DFT results

Compound & Case & Theory & Remark & Result \\
\hline
amorphous Ga-Zn oxide (Ga:Zn = 1:2) & O atom (bonded to 1 Ga and 3 Zn; 3.15 Å from the defect) at interstitial H (charge -1; as a hydroxyl; nearest metals Zn at 2.5 Å, Zn at 2.7 Å, Zn at 2.8 Å, Ga at 2.9 Å and Ga at 3.0 Å) & LAK on r2SCAN geometries & such values missed their lab check; a learned potential made the glass; it may ionize in a larger cell; metals trap two of the electrons, and in HSE06 such forms are almost never as stable as charge +1; the sign means little, as η is near 1 & ¹⁷O quadrupole coupling C_Q (eQV_zz/h) -1.69 MHz \\
amorphous oxide with a metal composition of In:Ga:Zn = 1:3:6 & O atom (bonded to 2 In and 1 Zn at 1.96 to 2.24 Å), melt-quench model no. 1, without defects & r2SCAN & such values missed their lab check; a learned potential made the glass & ¹⁷O quadrupole coupling C_Q (eQV_zz/h) -4.50 MHz; asymmetry parameter η of the electric field gradient tensor 0.74 \\
amorphous oxide with a metal composition of In:Ga:Zn = 1:3:2 & O atom (bonded to 1 In and 2 Zn at 1.94 to 2.10 Å), melt-quench model no. 1, without defects & r2SCAN & such values missed their lab check; a learned potential made the glass & ¹⁷O quadrupole coupling C_Q (eQV_zz/h) 3.09 MHz; asymmetry parameter η of the electric field gradient tensor 0.62 \\
amorphous oxide with a metal composition of In:Ga:Zn = 3:2:1 & O atom (neighbours Ga at 1.83 Å (which has 4 O), In at 2.18 Å (5 O), In at 2.21 Å (5 O); 2.43 Å from the defect) at interstitial H (charge -1; as H on metal; nearest metals Ga at 1.6 Å, In at 2.5 Å, In at 2.7 Å, Ga at 3.2 Å and Ga at 3.3 Å) & LAK on r2SCAN geometries & such values missed their lab check; a learned potential made the glass; usually not the lowest form at this charge; includes a lasting rearrangement of the glass & ¹⁷O quadrupole coupling C_Q (eQV_zz/h) 6.52 MHz; asymmetry parameter η of the electric field gradient tensor 0.30 \\
amorphous oxide with a metal composition of In:Ga:Zn = 1:4:1 & O atom (bonded to 2 Ga and 1 Zn at 1.84 to 2.02 Å), melt-quench model no. 1, without defects & r2SCAN with semicore states & such values missed their lab check; a learned potential made the glass & ¹⁷O quadrupole coupling C_Q (eQV_zz/h) 4.79 MHz \\
amorphous InGaZnO4 (cooled at 270 K/ps) & O atom (bonded to 1 In and 2 Ga; 2.79 Å from the defect) at an O vacancy holding one H (charge +1; as H on metal; the missing O was bonded to 2 In and 1 Ga; nearest metals Ga at 1.9 Å, In at 2.1 Å, In at 2.5 Å, Ga at 3.5 Å and In at 3.5 Å) & HSE06 on r2SCAN geometries & such values missed their lab check; a learned potential made the glass & ¹⁷O quadrupole coupling C_Q (eQV_zz/h) 6.48 MHz \\
In₂O₃ (amorphous) & O atom (bonded to 4 In; 3.43 Å from the defect) at interstitial H (charge -1; as a hydroxyl; nearest metals In at 2.7 Å, In at 2.7 Å, In at 2.8 Å, In at 3.0 Å and In at 3.1 Å) & r2SCAN & such values missed their lab check; a learned potential made the glass; it may ionize in a larger cell; metals trap two of the electrons, and in HSE06 such forms are almost never as stable as charge +1 & ¹⁷O quadrupole coupling C_Q (eQV_zz/h) 1.67 MHz; asymmetry parameter η of the electric field gradient tensor 0.28 \\
amorphous In-Ga-Zn oxide (In:Ga:Zn = 2:2:1) & O atom (bonded to 2 In and 1 Ga; 2.90 Å from the defect) at interstitial H (charge -1; as a hydroxyl; nearest metals In at 2.6 Å, Ga at 2.7 Å, In at 2.8 Å, In at 2.9 Å and In at 2.9 Å) & LAK on r2SCAN geometries & such values missed their lab check; a learned potential made the glass; the structure isn't a minimum in HSE06; metals trap two of the electrons, and in HSE06 such forms are almost never as stable as charge +1; includes a lasting rearrangement of the glass & ¹⁷O quadrupole coupling C_Q (eQV_zz/h) 4.49 MHz \\
amorphous oxide with a metal composition of In:Ga:Zn = 3:1:1 & O atom (bonded to 2 In and 1 Ga; 3.95 Å from the defect) at an O vacancy holding two H (charge +2; as one H on metal and a hydroxyl; the missing O was bonded to 3 In and 1 Ga; nearest metals Ga at 1.7 Å, In at 2.3 Å, In at 2.6 Å, In at 2.9 Å and In at 3.3 Å) & HSE06 on r2SCAN geometries & such values missed their lab check; a learned potential made the glass & ¹⁷O quadrupole coupling C_Q (eQV_zz/h) 5.43 MHz \\
amorphous Ga2O3 & O atom (bonded to 3 Ga; 2.88 Å from the defect) at interstitial H (charge -1; as a hydroxyl; nearest metals Ga at 2.6 Å, Ga at 2.6 Å, Ga at 2.8 Å, Ga at 2.9 Å and Ga at 3.1 Å) & HSE06 on r2SCAN geometries & such values missed their lab check; a learned potential made the glass; metals trap two of the electrons, and in HSE06 such forms are almost never as stable as charge +1; includes a lasting rearrangement of the glass; the sign means little, as η is near 1 & ¹⁷O quadrupole coupling C_Q (eQV_zz/h) 5.55 MHz \\
amorphous Ga-Zn oxide (Ga:Zn = 1:5) & O atom (bonded to 4 Zn; 3.03 Å from the defect) at an O vacancy (charge 0; the missing O was bonded to 2 Ga and 1 Zn; nearest metals Ga at 1.4 Å, Ga at 1.6 Å, Zn at 1.7 Å, Zn at 3.3 Å and Zn at 3.4 Å) & LAK on r2SCAN geometries & such values missed their lab check; a learned potential made the glass & ¹⁷O quadrupole coupling C_Q (eQV_zz/h) 2.01 MHz \\
amorphous In-Ga-O with In:Ga = 1:1 & O atom (bonded to 3 In and 1 Ga; to 2 In and 1 Ga without the defect; 3.44 Å from the defect) at an O vacancy holding one H (charge -1; as H on metal; the missing O was bonded to 2 In and 1 Ga; nearest metals In at 1.8 Å, In at 2.1 Å, Ga at 2.1 Å, In at 3.7 Å and Ga at 3.7 Å) & HSE06 on r2SCAN geometries & such values missed their lab check; a learned potential made the glass; metals trap two of the electrons, and in HSE06 such forms are almost never as stable as charge +1 & ¹⁷O quadrupole coupling C_Q (eQV_zz/h) -2.12 MHz \\
amorphous oxide with a metal composition of In:Ga:Zn = 1:1:2 & O atom (bonded to 3 In and 1 Zn; 2.59 Å from the defect) at interstitial H (charge +1; as a hydroxyl; nearest metals Zn at 2.3 Å, In at 2.6 Å, In at 2.8 Å, Ga at 2.8 Å and Zn at 3.3 Å) & LAK on r2SCAN geometries & such values missed their lab check; a learned potential made the glass & ¹⁷O quadrupole coupling C_Q (eQV_zz/h) 3.04 MHz \\
amorphous In-Ga oxide (In:Ga = 2:1) & O atom (bonded to 2 In and 1 Ga; 2.73 Å from the defect) at an O vacancy holding one H (charge +1; as H on metal; the missing O was bonded to 1 In and 2 Ga; nearest metals Ga at 2.1 Å, Ga at 2.5 Å, In at 3.1 Å, Ga at 3.2 Å and Ga at 3.6 Å) & LAK on r2SCAN geometries & such values missed their lab check; a learned potential made the glass & ¹⁷O quadrupole coupling C_Q (eQV_zz/h) 4.69 MHz \\
amorphous oxide with a metal composition of In:Ga:Zn = 2:1:1 & O atom (bonded to 2 In, 1 Ga and 1 Zn; 3.13 Å from the defect) at an O vacancy holding two H (charge 0; as two H on metals; the missing O was bonded to 1 In, 1 Ga and 2 Zn; nearest metals In at 1.9 Å, Ga at 2.0 Å, Zn at 2.1 Å, Zn at 2.2 Å and Zn at 3.6 Å) & LAK on r2SCAN geometries & such values missed their lab check; a learned potential made the glass & ¹⁷O quadrupole coupling C_Q (eQV_zz/h) -1.14 MHz \\
amorphous In-Zn-O with In:Zn = 1:2 & O atom (bonded to 2 In and 1 Zn at 1.90 to 2.14 Å), melt-quench model no. 2, without defects & HSE06 on r2SCAN geometries & such values missed their lab check; a learned potential made the glass & ¹⁷O quadrupole coupling C_Q (eQV_zz/h) 4.35 MHz \\